DFT results

We ran r2SCAN molecular dynamics on the recoil ejection of H from the surface of initially bare Si(100), with buckled dimers (p(2×2)), then modified (added HCl: 6.8 per nm²) (kick along the outward normal to the H atom, which has 1 H-Si bond to the surface and lies 1.87 Å below the highest atom, 1.18 nm² cell at 0 K, one trajectory after a recoil of 3.861 eV) and found that its restoring force on H at 2.1 fs is 3.25 eV/Å, its restoring force on H at 4.93 fs is 2.76 eV/Å, its restoring force on H at 9.61 fs is 0.83 eV/Å, its restoring force on H at 18.1 fs is 0.11 eV/Å, its restoring force on H at 29.1 fs is -0.02 eV/Å and its restoring force on H at 40.05 fs is 0.00 eV/Å.
We ran r2SCAN molecular dynamics on the recoil ejection of H from the surface of GaAs(100)-(2×2), ending in As dimers with one H each (kick along the outward normal to the H atom, which has 1 H-As bond to the surface and is outermost, 1.28 nm² cell at 0 K, one trajectory after a recoil of 3.245 eV) and found that its restoring force on H at 2.31 fs is 2.87 eV/Å, its restoring force on H at 5.51 fs is 1.53 eV/Å, its restoring force on H at 10.48 fs is 0.56 eV/Å and its restoring force on H at 17.6 fs is 0.18 eV/Å.